Calculated properties

indium(III) fluoride (R-3c, #167), under biaxial strain of +1.5% in the (0001) plane, other dimensions fixed by PBEsol (remark: without LO-TO splitting) => highest zone-center phonon 584 cm-1
Nb2SSe3 (P3m1) by rev-vdW-DF2 => formation energy -1.0 eV/atom